First-principles data

Compound  Symmetry  System  Functional  Result
In2SbBi  P4mm, no. 99  -  PBE+D3(BJ)  density of states within about 0.2 eV of the Fermi level 0.275 states/eV per atom; mean Fermi velocity 6.512 10⁵ m/s
ordered In0.25Ga0.75As0.5Sb0.5  Cmm2, no. 35  -  DFT (PBEsol)  calculated band gap 0.00 eV
PbGe9  Imm2, no. 44  -  DFT (r2SCAN)  volume 24.4 Å³/atom
Ba3HfTi2O9  P4/mmm  at 9 GPa  SCAN  mean electron effective mass 0.65 m_e
ordered Ta0.5Nb0.5N  Pmm2, no. 25  Pmm2-ordered, unlike-pair fraction 33%  DFT (PBE)  density 11.46 g/cm³; mean distance to the nearest neighbour 2.229 Å; lattice constant a 2.891 Å; lattice constant b 2.956 Å; lattice constant c 15.36 Å
ordered W0.5Mo0.5  R-3m, no. 166  6 GPa  DFT (PBE)  density of states within about 0.2 eV of the Fermi level 0.749 states/eV per atom; mean Fermi velocity 6.894 10⁵ m/s
In3Ga2AlSb6  C222, no. 21  -  SevenNet-0 (machine-learned potential)  volume 33.3 Å³/atom
Ni3Ag3Bi2  Pm, no. 6  -  PET-OMat-S (machine-learned potential)  lowest optical phonon at the zone centre (negative if imaginary) 50.10 cm⁻¹